Relaxed structures from a DFT study of Os on Pt's site at the top of the slip by 1/6[11-2] on (111) in Pt (Fm-3m)

They can include metastable forms and reference structures, such as a clean host or a free molecule. Learned potentials proposed many of the starting structures, and made any amorphous part.

A guest at one site (OsPt119), relaxed in r2SCAN with the slip held:
120
Lattice="8.3613 -4.8274 0 0 9.6548 0 -0.1672 1.5126 22.8473" pbc="T T T"
Pt 5.575 -1.608 1.093
Pt 1.395 0.805 1.1
Pt 4.18 0.805 1.1
Pt 6.967 0.804 1.095
Pt 0.004 3.216 1.094
Pt 2.787 3.217 1.102
Pt 5.57 3.216 1.094
Pt 1.394 5.632 1.095
Pt 4.18 5.631 1.094
Pt 6.968 5.632 1.094
Pt 0 8.047 1.093
Pt 2.787 8.05 1.091
Pt 4.181 -0.805 3.378
Pt 6.967 -0.804 3.366
Pt 0.001 1.608 3.378
Pt 2.788 1.609 3.387
Pt 5.574 1.609 3.38
Pt 1.394 4.023 3.38
Pt 4.18 4.023 3.381
Pt 6.969 4.024 3.366
Pt -0.001 6.438 3.366
Pt 2.787 6.436 3.365
Pt 5.574 6.436 3.366
Pt 1.394 8.851 3.378
Pt 6.957 -2.403 5.638
Pt 6.978 2.425 5.641
Pt -0.015 4.832 5.639
Pt 5.588 4.831 5.64
Pt 1.398 7.227 5.637
Pt 4.177 7.226 5.638
Pt 2.787 -0.004 5.662
Pt 5.556 0.011 5.664
Pt 1.391 2.415 5.664
Pt 4.184 2.415 5.665
Pt 2.787 4.804 5.665
Pt 0.018 9.667 5.664
Pt 5.559 -1.607 7.912
Pt 6.957 0.818 7.916
Pt -0.023 3.232 7.905
Pt 5.597 3.231 7.912
Pt 1.388 5.617 7.912
Pt 4.187 5.615 7.915
Pt 6.976 5.643 7.913
Pt 0.014 8.047 7.912
Pt 2.788 8.02 7.904
Pt 1.412 0.816 7.96
Pt 4.162 0.82 7.961
Pt 2.791 3.195 7.963
Pt 4.164 -0.778 10.203
Pt 6.967 -0.794 10.208
Pt 0.028 1.619 10.207
Os 2.765 1.597 10.205
Pt 5.536 1.615 10.221
Pt 1.408 3.996 10.206
Pt 4.166 3.986 10.222
Pt 6.975 4.027 10.21
Pt 0.007 6.438 10.203
Pt 2.796 6.431 10.206
Pt 5.578 6.442 10.203
Pt 1.417 8.87 10.205
Pt 5.395 -1.706 12.538
Pt 8.177 -1.705 12.547
Pt 1.245 0.718 12.512
Pt 4.002 0.725 12.49
Pt 6.801 0.707 12.545
Pt 2.63 3.105 12.492
Pt 8.198 3.119 12.54
Pt 1.22 5.525 12.538
Pt 4.014 5.537 12.544
Pt 6.802 5.54 12.54
Pt 2.612 7.934 12.546
Pt 5.427 3.134 12.558
Pt 8.199 -3.32 14.834
Pt 4.015 -0.893 14.827
Pt 6.805 -0.906 14.846
Pt 2.623 1.514 14.833
Pt 5.403 1.507 14.832
Pt 8.194 1.511 14.845
Pt 1.233 3.923 14.829
Pt 4.006 3.927 14.834
Pt 6.797 3.924 14.849
Pt 2.618 6.347 14.846
Pt 5.406 6.341 14.845
Pt 1.223 8.76 14.833
Pt 6.801 -2.512 17.114
Pt 2.621 -0.097 17.104
Pt 5.406 -0.097 17.106
Pt 8.194 -0.096 17.116
Pt 1.226 2.319 17.106
Pt 4.015 2.319 17.106
Pt 6.8 2.315 17.116
Pt 2.619 4.73 17.108
Pt 5.407 4.731 17.116
Pt 8.195 4.731 17.108
Pt 1.225 7.145 17.113
Pt 4.014 7.144 17.114
Pt 5.406 -1.705 19.386
Pt 8.194 -1.706 19.386
Pt 1.228 0.709 19.381
Pt 4.012 0.708 19.381
Pt 6.799 0.708 19.388
Pt 2.62 3.122 19.386
Pt 5.406 3.121 19.386
Pt 8.195 3.123 19.387
Pt 1.227 5.534 19.387
Pt 4.013 5.534 19.389
Pt 6.802 5.536 19.388
Pt 2.62 7.949 19.384
Pt 8.195 -3.314 21.663
Pt 4.013 -0.901 21.662
Pt 6.801 -0.902 21.663
Pt 2.62 1.512 21.663
Pt 5.407 1.513 21.664
Pt 8.194 1.513 21.664
Pt 1.227 3.926 21.665
Pt 4.013 3.926 21.666
Pt 6.8 3.926 21.664
Pt 2.62 6.34 21.665
Pt 5.407 6.34 21.664
Pt 1.227 8.754 21.662

A guest at one site (OsPt119), relaxed in r2SCAN with the slip held:
120
Lattice="8.3613 -4.8274 0 0 9.6548 0 -0.1672 1.5126 22.8473" pbc="T T T"
Pt 5.576 -1.61 1.087
Pt 1.394 0.804 1.11
Pt 4.179 0.804 1.101
Pt 6.967 0.805 1.09
Pt 0.002 3.218 1.104
Pt 2.785 3.218 1.103
Pt 5.572 3.217 1.087
Pt 1.394 5.634 1.086
Pt 4.181 5.633 1.09
Pt 6.969 5.631 1.102
Pt -0.001 8.046 1.101
Pt 2.788 8.047 1.101
Pt 4.166 -0.796 3.385
Pt 6.953 -0.8 3.366
Pt -0.003 1.611 3.39
Pt 2.791 1.611 3.391
Pt 5.585 1.619 3.366
Pt 1.393 4.006 3.387
Pt 4.195 4.027 3.366
Pt 6.982 4.032 3.385
Pt 0.003 6.423 3.364
Pt 2.783 6.422 3.365
Pt 5.564 6.446 3.365
Pt 1.394 8.846 3.389
Pt 6.942 -2.399 5.636
Pt 5.559 0.015 5.645
Pt 4.206 2.428 5.636
Pt 6.989 2.419 5.645
Pt -0.007 4.808 5.644
Pt 2.794 4.806 5.645
Pt 5.59 4.842 5.645
Pt 1.394 7.213 5.635
Pt 4.16 7.245 5.644
Pt 2.764 0.013 5.684
Pt 1.393 2.388 5.688
Pt 0.024 9.669 5.684
Pt 5.568 -1.607 7.907
Os 1.396 0.805 7.924
Pt 4.148 0.808 7.912
Pt 6.968 0.804 7.903
Pt 0.013 3.188 7.912
Pt 2.774 3.19 7.912
Pt 5.58 3.221 7.907
Pt 1.392 5.626 7.905
Pt 4.18 5.632 7.903
Pt 7.001 5.635 7.911
Pt 0.018 8.073 7.91
Pt 2.768 8.072 7.911
Pt 4.205 -0.817 10.215
Pt 6.986 -0.811 10.198
Pt 0.018 1.597 10.177
Pt 2.772 1.601 10.175
Pt 5.566 1.594 10.199
Pt 4.165 4.022 10.199
Pt 6.941 4.008 10.218
Pt 1.395 4.051 10.215
Pt -0.006 6.45 10.199
Pt 5.583 6.423 10.199
Pt 2.791 6.454 10.197
Pt 1.39 8.874 10.173
Pt 5.407 -1.704 12.547
Pt 8.194 -1.708 12.539
Pt 1.224 0.707 12.543
Pt 4.011 0.711 12.536
Pt 6.802 0.706 12.538
Pt 2.621 3.119 12.538
Pt 5.408 3.122 12.54
Pt 8.197 3.121 12.542
Pt 1.227 5.535 12.548
Pt 4.013 5.537 12.538
Pt 6.801 5.538 12.543
Pt 2.618 7.951 12.535
Pt 8.194 -3.313 14.844
Pt 4.01 -0.899 14.842
Pt 6.798 -0.9 14.846
Pt 2.62 1.514 14.841
Pt 5.407 1.514 14.841
Pt 8.194 1.51 14.844
Pt 1.227 3.923 14.845
Pt 4.015 3.927 14.842
Pt 6.803 3.927 14.841
Pt 2.62 6.338 14.845
Pt 5.407 6.342 14.844
Pt 1.227 8.751 14.841
Pt 6.8 -2.51 17.116
Pt 2.619 -0.096 17.111
Pt 5.407 -0.097 17.114
Pt 8.194 -0.096 17.116
Pt 1.226 2.317 17.116
Pt 4.014 2.317 17.114
Pt 6.8 2.317 17.112
Pt 2.621 4.731 17.116
Pt 5.407 4.73 17.113
Pt 8.194 4.731 17.111
Pt 1.226 7.145 17.114
Pt 4.014 7.144 17.113
Pt 5.407 -1.706 19.388
Pt 8.194 -1.705 19.39
Pt 1.226 0.709 19.387
Pt 4.014 0.708 19.387
Pt 6.8 0.709 19.388
Pt 2.62 3.122 19.389
Pt 5.407 3.121 19.387
Pt 8.194 3.122 19.385
Pt 1.227 5.535 19.39
Pt 4.014 5.536 19.388
Pt 6.8 5.535 19.387
Pt 2.62 7.949 19.385
Pt 8.195 -3.314 21.669
Pt 4.012 -0.901 21.663
Pt 6.804 -0.903 21.664
Pt 2.619 1.513 21.669
Pt 5.406 1.513 21.664
Pt 8.194 1.512 21.664
Pt 1.226 3.925 21.671
Pt 4.01 3.925 21.663
Pt 6.802 3.927 21.662
Pt 2.62 6.339 21.664
Pt 5.408 6.34 21.664
Pt 1.226 8.758 21.661

A guest at one site (OsPt119), relaxed in r2SCAN with the slip held:
120
Lattice="8.3613 -4.8274 0 0 9.6548 0 -0.1672 1.5126 22.8473" pbc="T T T"
Pt 5.565 -1.601 1.091
Pt 1.394 0.8 1.11
Pt 4.169 0.812 1.108
Pt 6.957 0.808 1.091
Pt -0.003 3.22 1.111
Pt 2.79 3.22 1.111
Pt 5.583 3.226 1.091
Pt 1.394 5.619 1.11
Pt 4.192 5.636 1.091
Pt 6.979 5.639 1.109
Pt 0.002 8.034 1.091
Pt 2.785 8.034 1.091
Pt 4.164 -0.8 3.374
Pt 6.946 -0.793 3.363
Pt 0.022 1.621 3.407
Pt 2.766 1.621 3.407
Pt 5.562 1.622 3.374
Pt 1.394 3.998 3.408
Pt 4.202 4.035 3.364
Pt 6.984 4.027 3.375
Pt -0.006 6.42 3.375
Pt 2.793 6.421 3.375
Pt 5.586 6.45 3.374
Pt 1.393 8.824 3.363
Pt 7.002 -2.413 5.642
Pt 2.77 0.029 5.64
Pt 5.574 0.001 5.64
Os 1.393 2.413 5.65
Pt 4.147 2.414 5.642
Pt 6.967 2.414 5.641
Pt 0.016 4.797 5.642
Pt 2.771 4.798 5.643
Pt 5.575 4.829 5.64
Pt 1.393 7.24 5.64
Pt 4.181 7.242 5.641
Pt 0.017 9.683 5.642
Pt 5.585 -1.62 7.902
Pt 1.395 0.826 7.875
Pt 4.202 0.792 7.914
Pt 6.982 0.802 7.903
Pt 0.021 3.208 7.877
Pt 2.768 3.207 7.878
Pt 5.563 3.207 7.903
Pt 4.165 5.629 7.904
Pt 6.946 5.62 7.915
Pt 1.393 5.656 7.915
Pt -0.006 8.06 7.902
Pt 2.792 8.059 7.902
Pt 4.182 -0.808 10.21
Pt 6.97 -0.812 10.193
Pt -0.002 1.609 10.193
Pt 2.792 1.61 10.193
Pt 5.579 1.603 10.212
Pt 1.396 4.028 10.195
Pt 4.182 4.023 10.193
Pt 6.964 4.019 10.211
Pt -0.001 6.44 10.211
Pt 2.785 6.444 10.212
Pt 5.57 6.434 10.212
Pt 1.389 8.857 10.191
Pt 5.406 -1.704 12.547
Pt 8.193 -1.705 12.538
Pt 1.226 0.705 12.537
Pt 4.011 0.711 12.541
Pt 6.802 0.711 12.548
Pt 2.617 3.12 12.538
Pt 5.406 3.124 12.545
Pt 8.195 3.12 12.548
Pt 1.227 5.532 12.544
Pt 4.013 5.533 12.546
Pt 6.803 5.537 12.543
Pt 2.623 7.948 12.547
Pt 8.194 -3.315 14.842
Pt 4.015 -0.899 14.846
Pt 6.803 -0.902 14.845
Pt 2.619 1.512 14.842
Pt 5.408 1.511 14.846
Pt 8.196 1.513 14.848
Pt 1.226 3.926 14.845
Pt 4.011 3.925 14.844
Pt 6.799 3.927 14.845
Pt 2.619 6.341 14.848
Pt 5.406 6.339 14.846
Pt 1.227 8.756 14.844
Pt 6.801 -2.511 17.115
Pt 2.62 -0.096 17.114
Pt 5.408 -0.097 17.116
Pt 8.194 -0.096 17.117
Pt 1.226 2.318 17.114
Pt 4.013 2.317 17.115
Pt 6.801 2.317 17.115
Pt 2.62 4.731 17.117
Pt 5.406 4.73 17.115
Pt 8.193 4.731 17.113
Pt 1.226 7.146 17.117
Pt 4.014 7.144 17.116
Pt 5.408 -1.705 19.388
Pt 8.195 -1.706 19.393
Pt 1.226 0.712 19.385
Pt 4.012 0.708 19.387
Pt 6.803 0.707 19.388
Pt 2.619 3.122 19.392
Pt 5.406 3.122 19.388
Pt 8.194 3.121 19.388
Pt 1.226 5.534 19.394
Pt 4.011 5.534 19.388
Pt 6.801 5.536 19.387
Pt 2.62 7.948 19.388
Pt 8.193 -3.314 21.67
Pt 4.013 -0.901 21.661
Pt 6.801 -0.902 21.671
Pt 2.621 1.514 21.67
Pt 5.409 1.511 21.658
Pt 8.196 1.513 21.672
Pt 1.226 3.926 21.678
Pt 4.013 3.925 21.671
Pt 6.801 3.927 21.661
Pt 2.618 6.34 21.672
Pt 5.405 6.339 21.658
Pt 1.226 8.756 21.657

A guest at one site (OsPt119), relaxed in r2SCAN with the slip held:
120
Lattice="8.3613 -4.8274 0 0 9.6548 0 -0.1672 1.5126 22.8473" pbc="T T T"
Pt 5.558 -1.606 1.098
Pt 8.339 -1.597 1.087
Pt 1.415 0.817 1.131
Pt 4.159 0.817 1.13
Pt 6.956 0.817 1.099
Pt 2.787 3.196 1.131
Pt 5.597 3.231 1.087
Pt 1.388 5.616 1.099
Pt 4.186 5.615 1.099
Pt 6.979 5.644 1.099
Pt 0.016 8.049 1.099
Pt 2.787 8.019 1.087
Pt 4.165 -0.776 3.367
Pt 6.969 -0.805 3.369
Pt 0.033 1.609 3.368
Os 2.787 1.609 3.367
Pt 5.541 1.609 3.368
Pt 1.41 3.995 3.37
Pt 4.163 3.995 3.369
Pt 6.967 4.023 3.37
Pt 0 6.437 3.369
Pt 2.787 6.437 3.37
Pt 5.575 6.437 3.369
Pt 1.41 8.879 3.368
Pt 6.981 -2.427 5.636
Pt 2.787 0.023 5.601
Pt 5.597 -0.013 5.647
Pt 1.416 2.401 5.602
Pt 4.159 2.401 5.601
Pt 6.955 2.4 5.636
Pt 0.017 4.824 5.637
Pt 5.557 4.824 5.637
Pt 2.787 4.854 5.648
Pt 1.387 7.258 5.636
Pt 4.187 7.258 5.636
Pt -0.023 9.642 5.647
Pt 5.588 -1.614 7.912
Pt 1.39 0.802 7.89
Pt 4.184 0.802 7.89
Pt 6.977 0.796 7.913
Pt 0.015 3.211 7.894
Pt 2.787 3.223 7.892
Pt 5.559 3.21 7.894
Pt 1.396 5.646 7.914
Pt 4.178 5.645 7.914
Pt 6.958 5.623 7.914
Pt -0.014 8.041 7.913
Pt 2.788 8.06 7.893
Pt 4.176 -0.807 10.2
Pt 6.957 -0.801 10.217
Pt 0.002 1.615 10.2
Pt 2.788 1.609 10.191
Pt 5.574 1.615 10.201
Pt 1.389 4.02 10.203
Pt 4.186 4.02 10.203
Pt 6.978 4.029 10.217
Pt 0 6.436 10.214
Pt 2.785 6.426 10.217
Pt 5.574 6.436 10.214
Pt 1.399 8.848 10.199
Pt 5.404 -1.704 12.547
Pt 8.194 -1.706 12.546
Pt 1.227 0.708 12.539
Pt 4.013 0.708 12.538
Pt 6.799 0.711 12.549
Pt 2.621 3.12 12.542
Pt 5.408 3.122 12.545
Pt 8.196 3.123 12.549
Pt 1.226 5.532 12.549
Pt 6.801 5.538 12.55
Pt 2.619 7.948 12.545
Pt 4.014 5.532 12.551
Pt 8.196 -3.315 14.847
Pt 4.014 -0.901 14.845
Pt 6.801 -0.902 14.847
Pt 2.62 1.513 14.844
Pt 5.406 1.512 14.846
Pt 8.194 1.513 14.849
Pt 1.227 3.926 14.848
Pt 4.013 3.926 14.848
Pt 6.8 3.926 14.847
Pt 2.619 6.341 14.849
Pt 5.407 6.341 14.849
Pt 1.226 8.754 14.845
Pt 6.801 -2.51 17.116
Pt 2.62 -0.092 17.113
Pt 5.406 -0.096 17.115
Pt 8.197 -0.098 17.116
Pt 1.227 2.317 17.12
Pt 4.013 2.317 17.12
Pt 6.8 2.317 17.116
Pt 2.62 4.73 17.121
Pt 5.404 4.729 17.116
Pt 8.195 4.731 17.115
Pt 1.226 7.144 17.116
Pt 4.013 7.144 17.116
Pt 5.407 -1.706 19.385
Pt 8.195 -1.707 19.395
Pt 1.225 0.709 19.395
Pt 4.015 0.709 19.395
Pt 6.802 0.707 19.382
Pt 2.62 3.121 19.402
Pt 5.406 3.12 19.396
Pt 8.194 3.122 19.385
Pt 1.228 5.535 19.396
Pt 4.012 5.535 19.396
Pt 6.799 5.535 19.382
Pt 2.62 7.951 19.382
Pt 4.011 -0.913 21.66
Pt 6.791 -0.893 21.661
Pt -0.155 1.52 21.68
Pt 2.62 1.508 21.68
Pt 5.395 1.52 21.679
Pt 8.182 1.517 21.661
Pt 1.223 3.928 21.682
Pt 4.017 3.928 21.681
Pt 6.81 3.935 21.661
Pt 2.62 6.325 21.68
Pt 5.419 6.345 21.661
Pt 1.229 8.742 21.66

A guest at one site (OsPt119), relaxed in r2SCAN with the slip held:
120
Lattice="8.3613 -4.8274 0 0 9.6548 0 -0.1672 1.5126 22.8473" pbc="T T T"
Pt 5.574 -1.61 1.093
Os 1.394 0.806 1.093
Pt 4.148 0.804 1.092
Pt 6.968 0.805 1.093
Pt 0.016 3.19 1.094
Pt 2.771 3.19 1.094
Pt 5.574 3.218 1.093
Pt 1.393 5.632 1.093
Pt 4.181 5.632 1.093
Pt 7.001 5.631 1.093
Pt 0.016 8.074 1.092
Pt 2.77 8.074 1.092
Pt 0.021 1.596 3.33
Pt 2.766 1.596 3.329
Pt 1.393 8.874 3.328
Pt 4.203 -0.818 3.374
Pt 6.985 -0.808 3.363
Pt 5.562 1.596 3.363
Pt 1.394 4.05 3.375
Pt 4.163 4.019 3.363
Pt 6.945 4.01 3.374
Pt 5.586 6.424 3.363
Pt -0.006 6.454 3.363
Pt 2.793 6.454 3.363
Pt 6.982 -2.422 5.625
Pt 2.79 -0.002 5.622
Pt 5.584 -0.009 5.643
Pt 1.394 2.418 5.623
Pt 4.166 2.406 5.624
Pt 6.954 2.409 5.644
Pt 0.003 4.841 5.644
Pt 2.785 4.841 5.644
Pt 5.564 4.819 5.643
Pt 4.194 7.237 5.644
Pt 1.393 7.257 5.624
Pt -0.003 9.653 5.622
Pt 5.574 -1.609 7.914
Pt 1.394 0.805 7.895
Pt 4.179 0.806 7.902
Pt 6.967 0.804 7.913
Pt 0 3.217 7.903
Pt 2.788 3.218 7.902
Pt 5.574 3.219 7.914
Pt 1.393 5.631 7.915
Pt 4.181 5.632 7.913
Pt 6.969 5.633 7.902
Pt 0.001 8.045 7.901
Pt 2.786 8.046 7.901
Pt 4.176 -0.801 10.209
Pt 6.966 -0.806 10.21
Pt 0 1.609 10.206
Pt 2.787 1.609 10.205
Pt 5.575 1.61 10.208
Pt 1.394 4.018 10.212
Pt 4.182 4.022 10.209
Pt 6.972 4.025 10.209
Pt 0.001 6.435 10.209
Pt 2.785 6.435 10.208
Pt 5.573 6.438 10.209
Pt 1.394 8.851 10.203
Pt 5.408 -1.706 12.548
Pt 8.194 -1.706 12.549
Pt 1.226 0.708 12.547
Pt 4.014 0.707 12.547
Pt 6.802 0.709 12.548
Pt 2.619 3.122 12.549
Pt 5.406 3.121 12.547
Pt 8.194 3.122 12.546
Pt 4.013 5.536 12.547
Pt 6.799 5.534 12.547
Pt 2.621 7.95 12.545
Pt 1.227 5.537 12.55
Pt 4.012 -0.901 14.846
Pt 6.804 -0.902 14.847
Pt 5.405 1.513 14.847
Pt 8.194 1.512 14.848
Pt 4.01 3.925 14.847
Pt 6.801 3.927 14.847
Pt 2.62 6.34 14.848
Pt 5.409 6.34 14.848
Pt 1.227 8.757 14.846
Pt 8.195 -3.315 14.853
Pt 2.619 1.513 14.853
Pt 1.226 3.925 14.854
Pt 6.801 -2.511 17.124
Pt 2.621 -0.095 17.123
Pt 5.408 -0.097 17.111
Pt 8.195 -0.097 17.124
Pt 1.226 2.318 17.131
Pt 4.013 2.316 17.123
Pt 6.8 2.317 17.113
Pt 2.619 4.731 17.124
Pt 5.406 4.73 17.111
Pt 8.193 4.732 17.123
Pt 1.226 7.146 17.11
Pt 4.014 7.144 17.113
Pt 5.397 -1.697 19.385
Pt 8.191 -1.704 19.406
Pt 1.226 0.703 19.405
Pt 4.001 0.716 19.404
Pt 6.788 0.712 19.385
Pt 2.623 3.124 19.406
Pt 5.416 3.13 19.385
Pt 8.197 3.109 19.385
Pt 1.226 5.52 19.405
Pt 4.026 5.54 19.385
Pt 6.813 5.543 19.404
Pt 2.617 7.937 19.385
Pt 3.997 -0.897 21.669
Pt 6.778 -0.888 21.658
Pt -0.146 1.524 21.702
Pt 2.599 1.525 21.701
Pt 5.396 1.526 21.669
Pt 8.188 1.496 21.669
Pt 1.226 3.902 21.703
Pt 4.036 3.94 21.658
Pt 6.817 3.93 21.669
Pt 2.625 6.323 21.669
Pt 5.418 6.354 21.67
Pt 1.226 8.727 21.658
